We ran scalar-relativistic r²SCAN on an isolated neutral O–Ba atom pair (lowest electronic state found, positive when Ba carries the partial positive charge) and found that its μ at 0.5 Å separation is 0.40 D, its μ at 0.6 Å separation is 3.59 D, its μ at 0.7 Å separation is 3.92 D, its μ at 0.8 Å separation is 3.53 D, its μ at 0.9 Å separation is 2.28 D and its μ at 1 Å separation is 1.14 D.
When gaseous Cu4(C3H5O2)3(O2CCF3) (C3H5O2 has SMILES CCC(=O)[O-]) (from the crystal with space group P-1, 2 formula units per primitive cell, an ordered model of a disordered crystal) is calculated with rev-vdW-DF2, the dipole moment μ is 3.77 D, the average copper–oxygen bond length is 1.858 Å and the mean bridged Cu-Cu distance is 2.638 Å.
When gaseous AlCl(NH2)2 is calculated with PBE0-D3(BJ), the electric dipole moment is 2.42 D, the HOMO energy, E_HOMO is -7.34 eV, the calculated HOMO–LUMO gap is 6.61 eV, the zero-point energy (ZPE) is 139.0 kJ/mol, the standard molar entropy at 298 K is 327 J/(mol K) and the calculated harmonic wavenumber of the strongest IR absorption band is 349 cm⁻¹.
When gaseous MoO2Cl2 is calculated with ωB97X-D3(BJ), the dipole moment μ is 1.02 D.
We ran PBE0-D3(BJ) on gaseous SbMe2(nPr) and found that its electric dipole moment is 0.71 D, its HOMO energy, E_HOMO is -6.34 eV, its calculated HOMO–LUMO gap is 6.16 eV, its zero-point energy (ZPE) is 435.4 kJ/mol, its standard molar entropy at 298 K is 426 J/(mol K) and its calculated harmonic wavenumber of the strongest IR absorption band is 3115 cm⁻¹.
When an isolated neutral Se–Pb atom pair (lowest electronic state found, positive when Pb carries the partial positive charge) is calculated with scalar-relativistic r²SCAN, the μ at 1.4 Å separation is -0.70 D, the μ at 1.5 Å separation is -0.50 D, the μ at 1.6 Å separation is -0.21 D, the μ at 1.8 Å separation is 0.60 D, the μ at 2 Å separation is 1.61 D and the μ at 2.2 Å separation is 2.65 D.
When gaseous Pb(OH) (name: hydroxolead) is calculated with ωB97M-V without VV10//ωB97X-D3(BJ), the μ is 2.31 D.
We ran PBE0-D3(BJ) on gaseous WOCl4(PH3) and found that its electric dipole moment is 3.85 D, its HOMO energy, E_HOMO is -8.54 eV, its calculated HOMO–LUMO gap is 4.00 eV, its zero-point energy (ZPE) is 93.0 kJ/mol, its standard molar entropy at 298 K is 447 J/(mol K) and its calculated harmonic wavenumber of the strongest IR absorption band is 368 cm⁻¹.
We ran ωB97X-D3(BJ) on gaseous Si(CH3)2(N(CH3)2)(OSiF(OSiH3)2) and found that its dipole moment μ is 3.14 D.
We ran PBE0-D3(BJ) on gaseous SnEt3 and found that its electric dipole moment is 0.51 D, its HOMO energy, E_HOMO is -5.19 eV, its calculated HOMO–LUMO gap is 2.82 eV, its zero-point energy (ZPE) is 508.8 kJ/mol, its standard molar entropy at 298 K is 457 J/(mol K) and its calculated harmonic wavenumber of the strongest IR absorption band is 3029 cm⁻¹.
When gaseous Cu(nacnac)(py) (nacnac: N,N'-dimethyl-2,4-pentanediiminato, py: pyridine) is calculated with PBE0-D3(BJ), the electric dipole moment is 4.40 D, the HOMO energy, E_HOMO is -4.64 eV, the calculated HOMO–LUMO gap is 3.23 eV, the zero-point energy (ZPE) is 745.8 kJ/mol, the standard molar entropy at 298 K is 561 J/(mol K) and the calculated harmonic wavenumber of the strongest IR absorption band is 1543 cm⁻¹.
We ran PBE0-D3(BJ) on gaseous Hf(NMe2)2(OiPr)2 and found that its electric dipole moment is 0.25 D, its HOMO energy, E_HOMO is -5.71 eV, its calculated HOMO–LUMO gap is 5.42 eV, its zero-point energy (ZPE) is 939.7 kJ/mol, its standard molar entropy at 298 K is 695 J/(mol K) and its calculated harmonic wavenumber of the strongest IR absorption band is 2964 cm⁻¹.
When gaseous NbO(OMe) (name: methoxooxoniobium) is calculated with ωB97M-V without VV10//ωB97X-D3(BJ), the μ is 3.04 D.
When gaseous MoOCl4 is calculated with PBE0-D3(BJ), the dipole moment μ is 0.14 D, the HOMO eigenvalue is -8.86 eV, the calculated HOMO-LUMO gap is 3.27 eV, the zero-point energy (ZPE) is 23.4 kJ/mol and the standard molar entropy at 298 K is 379 J/(mol K).
We ran ωB97M-V without VV10//ωB97X-D3(BJ) on gaseous SiH2(CO) (name: carbonyldihydridosilicon) and found that its μ is 0.73 D.
When gaseous ZrMe(OMe) (name: methoxo(methyl)zirconium) is calculated with ωB97M-V without VV10//ωB97X-D3(BJ) (remark: a ground state's spin is unsure), the μ is 1.01 D.
We ran ωB97X-D3(BJ) on gaseous Si(OH)3(OC(O)(CH3)) and found that its dipole moment μ is 2.76 D.
We ran scalar-relativistic r²SCAN on an isolated neutral B–Au atom pair (lowest electronic state found, positive when Au carries the partial positive charge) and found that its μ at 0.2 Å separation is -0.59 D, its μ at 0.25 Å separation is -0.92 D, its μ at 0.3 Å separation is -1.29 D, its μ at 0.35 Å separation is -1.31 D, its μ at 0.4 Å separation is -1.12 D and its μ at 0.45 Å separation is -0.99 D.
We ran scalar-relativistic r²SCAN on an isolated neutral N–Ge atom pair (lowest electronic state found, positive when Ge carries the partial positive charge) and found that its μ at 1.5 Å separation is 2.50 D.
When an isolated neutral Ti–Rh atom pair (lowest electronic state found, positive when Rh carries the partial positive charge) is calculated with scalar-relativistic r²SCAN, the μ at 0.6 Å separation is -3.08 D, the μ at 0.7 Å separation is -2.40 D, the μ at 0.8 Å separation is -2.36 D, the μ at 0.9 Å separation is -2.82 D, the μ at 1 Å separation is -3.22 D and the μ at 1.1 Å separation is -3.27 D.
When gaseous V(OH)3 (name: trihydroxovanadium) is calculated with ωB97M-V without VV10//ωB97X-D3(BJ), the μ is 2.04 D.
When gaseous ZnEt(SH) (name: ethyl(sulfanyl)zinc) is calculated with ωB97M-V without VV10//ωB97X-D3(BJ), the μ is 1.92 D.
We ran PBE0-D3(BJ) on gaseous GeH3(tBu) and found that its electric dipole moment is 0.84 D, its HOMO energy, E_HOMO is -7.67 eV, its calculated HOMO–LUMO gap is 7.39 eV, its zero-point energy (ZPE) is 378.5 kJ/mol, its standard molar entropy at 298 K is 354 J/(mol K) and its calculated harmonic wavenumber of the strongest IR absorption band is 2130 cm⁻¹.
We ran rev-vdW-DF2 on gaseous Ru(C10H14)(acac)2 (C10H14 has SMILES CC1=CCC2C=CCC1C2) (from the crystal with space group P21/c, 4 formula units per primitive cell) and found that its dipole moment μ is 1.68 D, its average ruthenium–oxygen bond length is 2.077 Å and its average ruthenium–carbon bond length is 2.201 Å.